IrGaGe2 in Cmcm, (110) surface, 10.7 Å film
functional: HSEsol
near-Fermi-level density of states (DOS, window half-width ≈ 0.2 eV): 0.187 states/eV per atom

fcc platinum(311) slab, 4.7 Å film
functional: r²SCAN
near-Fermi-level density of states (DOS, window half-width ≈ 0.2 eV): 1.375 states/eV per atom

Ag1 Pt1(10-11) slab in P-3m1, #164, 9.3 Å film
functional: r2SCAN+SOC
near-Fermi-level density of states (DOS, window half-width ≈ 0.2 eV): 0.745 states/eV per atom

Ag1 Hf1 Sc1(100) slab in Pnma, #62, 9.5 Å film
functional: GGA-PBEsol
near-Fermi-level density of states (DOS, window half-width ≈ 0.2 eV): 1.152 states/eV per atom

Co1 Si2 Ti3(001) slab in Pnnm, #58, 11.2 Å film
functional: r²SCAN
near-Fermi-level density of states (DOS, window half-width ≈ 0.2 eV): 0.958 states/eV per atom

TiMo in Pmmn
functional: BLYP
near-Fermi-level density of states (DOS, window half-width ≈ 0.2 eV): 0.989 states/eV per atom

β′-TiCu4(100) slab, 8.7 Å film
functional: LDA
near-Fermi-level density of states (DOS, window half-width ≈ 0.2 eV): 0.649 states/eV per atom

Ga1 Mg3(111) slab in Pm-3m, #221, 12.5 Å film
functional: GGA-PBEsol
remark: doubtful
near-Fermi-level density of states (DOS, window half-width ≈ 0.2 eV): 0.419 states/eV per atom